Compound	Symmetry	Functional	Result
Y₃AsSe₂	P3̄m1	r2SCAN	NN Y–As separation 2.85 angstrom; NN Y–Se separation 2.89 angstrom
PdVTe₂	Pmna	r²SCAN+rVV10	mean Bader charge on palladium atoms -0.52 e; mean Bader charge on vanadium atoms 1.13 e; mean Bader charge on tellurium atoms -0.31 e
HgSiTe₃	C2/m	r²SCAN+rVV10	theoretical E_gap 0.65 eV
C₆H₁₆Cl₂GeN₈	C2/c	r²SCAN+rVV10	energy separation between the two highest valence bands 0.00 eV
Ca₂MgIr₄P₃	P4̄m2	r2SCAN	mean Bader atomic volume of calcium 12.2 Å3; mean Bader atomic volume of magnesium 5.2 Å3; mean Bader atomic volume of iridium 21.9 Å3; mean Bader atomic volume of phosphorus 16.0 Å3
Be₂Sn₂AsP₃	C2	r2SCAN	bulk-to-shear modulus ratio 1.44; longitudinal sound velocity vL 5.84 km/s; shear sound velocity 3.51 km/s; average acoustic velocity 3.88 km/s; Debye temperature 422 K; κ_min 0.96 W m-1 K-1
NbNi₂B₂	I4/mmm	r2SCAN	volume per atom 9.7 Å3/atom
La₂RuPt₃Ga₄	P4̄m2	r2SCAN	ε2^inter(3 eV) 9.1; ε2^inter(5 eV) 7.0
LaNiAl	P2₁/c	r2SCAN	volume per atom 21.2 Å3/atom
MgCoSi	Pnma	r2SCAN	11 component of the elastic stiffness tensor in Voigt notation 213 GPa; 12 component of the elastic stiffness tensor in Voigt notation 55.0 GPa; 13 component of the elastic stiffness tensor in Voigt notation 88.0 GPa; 22 component of the elastic stiffness tensor in Voigt notation 250 GPa; 23 component of the elastic stiffness tensor in Voigt notation 101 GPa; 33 component of the elastic stiffness tensor in Voigt notation 206 GPa
Mn₃Ir₄Ga	Pmmm	r2SCAN	44 component of the elastic stiffness tensor in Voigt notation 87.8 GPa; 55 component of the elastic stiffness tensor in Voigt notation 142 GPa; 66 component of the elastic stiffness tensor in Voigt notation 144 GPa
K₃Pb₂NbS₆	C2/m	r²SCAN+rVV10	effective mass of holes in the b direction 0.21 mₑ; hole eff. mass (a direction) 0.28 mₑ
BaNiSi2	Pmmn	r2SCAN	volume per atom 20.7 Å3/atom
Mg₆RhPd₅	Cmmm	r2SCAN	compression modulus 108 GPa
NaLiTi₂O₄	P1	r²SCAN+U	ΔE_hull 29 meV/atom; density ρ 3.81 g/cc
C₈H₈N₂O	P1̄	HSE06	theoretical E_gap 3.44 eV